DFT results

At the HSE06-D3(BJ) level, the band of the N-H stretch of hydrogen-bonded NH bonded to three Al (one mode per cell) at the reacting site after the step O-H* + HfCl4 → O-HfCl3* + HCl on AlN(101̄0) with OH and H coadsorbed one per site on all first-layer Al and N atoms respectively (supercell cross-section 0.9 nm²) (remark: not checked against measurements; this method's intensities are noisy here, and weak ones by twofold or more; the product may have lower forms) shows an IR band intensity per simulation cell (electric field along the surface normal) of 31 km/mol.
At the rev-vdW-DF2 level, the band of the Hf-O stretch of O bonded to C and Hf (mixed with the O-C stretch of CH3 bonded to O; 2 modes per cell) at the reacting site before the step O-Hf(OMe)3* + H2S → O-Hf(OMe)2(SH)* + MeOH (earlier: Hf(OMe)4 monomer binds at O-H and loses OMe as MeOH) on OH-terminated α-cristobalite SiO₂(101) with 4.9 single Si-OH groups per nm² (supercell cross-section 1.6 nm²) (remark: not checked against measurements; less sure, as it couples to atoms that were held) shows an IR band intensity per simulation cell (electric field along the surface normal) of 23 km/mol.
At the r2SCAN+rVV10 level, the band of the skeletal bend at N bonded to two C and Hf (mixed with the skeletal bend at Hf bonded to N and six O; the lower in wavenumber of 2 such; one mode per cell) at the reacting site after the step SiMe2(NMe2)2 → SiMe2(NMe2)* + NMe2* on (1̄11)-oriented monoclinic HfO₂ with a bare surface (supercell cross-section 1.3 nm²) (remark: not checked against measurements; the product may have lower forms; less sure, as it couples to atoms that were held) shows an IR band intensity per simulation cell (electric field along the surface normal) of 6.7 km/mol.
At the r2SCAN+rVV10 level, the band of the rock of SiH3 bonded to Si (2 modes per cell) at the reacting site after the step SiH4(g) → SiH3* + H* (at two neighbouring top atoms (bare Si and bare Si)) on H/Si(111) (H-capped everywhere but the reacting site) (supercell cross-section 1.2 nm²) (remark: not checked against measurements; the product may have lower forms) shows an IR band intensity per simulation cell (electric field along the surface normal) of 0.0 km/mol.
According to rev-vdW-DF2, the band of the scissor of NH2 bonded to Ga (one mode per cell) at the reacting site after the step N-H* + SiMe3(NMe2) → N-SiMe3* + HNMe2 on GaN(101̄0) with NH₂ and H coadsorbed one per site on all first-layer Ga and N atoms respectively (supercell cross-section 1.0 nm²) (remark: not checked against measurements; the product may have lower forms) has an IR band intensity per simulation cell (electric field along the surface normal) of 2.2 km/mol.
According to DFT (PBEsol), the band of the Ge-O stretch of OH bonded to Ge (3 modes per cell) at the reacting site before the step O-H* + MoO2Cl2 → O-MoO2Cl* + HCl on Ge(100)-(2×1) with 0.5 ML OH and 0.5 ML H (one of each on every dimer, OH all on one side of the row) (supercell cross-section 1.3 nm²) (remark: not checked against measurements) has an IR band intensity per simulation cell (electric field along the surface normal) of 71 km/mol.
According to r2SCAN+rVV10, the band of the less bonded N-H stretch of hydrogen-bonded NH2 bonded to Hf and Si (one mode per cell) at the reacting site after the step N-HfCl3* + NH3 → N-HfCl2(NH2)* + HCl (earlier: HfCl4 binds at N-H and loses Cl as HCl) on β-Si₃N₄(0001) functionalized with NH₂ at 6.0/nm² and NH at 6.0/nm² (supercell cross-section 1.5 nm²) (remark: not checked against measurements; the product may have lower forms) has an IR band intensity per simulation cell (electric field along the surface normal) of 10 km/mol.
According to DFT (PBEsol), the band of the O-H stretch of weakly hydrogen-bonded OH bonded to two Zn (one mode per cell) at the reacting site after the step O-H* + MoO2Cl2 → O-MoO2Cl* + HCl on amorphous InGaZnO₄ with a surface OH density of 6.9 nm⁻² (supercell cross-section 1.2 nm²) (remark: not checked against measurements; one small patch, and a learned potential made the glass; the product may have lower forms; rough, from few k-points) has an IR band intensity per simulation cell (sum over both field directions parallel to the surface) of 220 km/mol.
According to DFT (PBEsol), the band of the bend of CH bonded to two C (mixed with the bend of CH bonded to two C and Ru; one mode per cell) at the reacting site before the step C5H5* + H* → CpH (earlier: CpH dissociates at a bond to H) on clean (0001) surface of ruthenium (supercell cross-section 1.0 nm²) (remark: not checked against measurements) has an IR band intensity per simulation cell (electric field along the surface normal) of 0.2 km/mol.
According to DFT (PBEsol), the band of the symmetric Mo-C stretch of C bonded to three Mo, O and W (mixed with the symmetric Mo-O stretch of O bonded to C and three Mo; the lower in wavenumber of 2 such; one mode per cell) at the reacting site after the step W(CO)6 → W(CO)5* + CO* on clean (110) surface of molybdenum (supercell cross-section 1.1 nm²) (remark: not checked against measurements; the product may have lower forms) has an IR band intensity per simulation cell (electric field along the surface normal) of 0.0 km/mol.
According to r2SCAN+rVV10, the band of the antisymmetric C-H stretch of CH3 bonded to N (2 modes per cell) at the reacting site after the step SiMe3* → SiMe2* + Me* (earlier: SiMe3(NMe2) dissociates at its bond to NMe2) on clean (111) surface of iridium (supercell cross-section 1.0 nm²) (remark: not checked against measurements; the product may have lower forms) has an IR band intensity per simulation cell (electric field along the surface normal) of 0.7 km/mol.
According to DFT (PBEsol), the band of the symmetric Al-O stretch of OH bonded to two Al and Ru (mixed with the Al-O stretch of O bonded to two Al and Ru; one mode per cell) at the reacting site after the step O-H* + RuCp2 → O-Ru(C5H5)* + CpH on hydroxylated α-Al₂O₃(0001) surface with 15.3 bridging OH groups per nm² (supercell cross-section 1.4 nm²) (remark: not checked against measurements; the product may have lower forms; less sure, as it couples to atoms that were held; rough, from few k-points) has an IR band intensity per simulation cell (sum over both field directions parallel to the surface) of 200 km/mol.